* tetragonal intermetallic Ti3RuCoCu (P4mm): rev-vdW-DF2 density of states within about 0.4 eV of the Fermi level 0.944 states/eV per atom